1. HCOOH(ads) → HCOO(ads) + H(ads) on Rh(111) at a CO precoverage of 6.0 nm⁻², supercell area of 1.01 nm²: optB88-vdW//rev-vdW-DF2 (remark: the same calculation in rev-vdW-DF2 missed its lab check on clean surfaces' barriers; any barrier to entering the layer is left out) E_TS relative to the gas-phase reactant -0.45 eV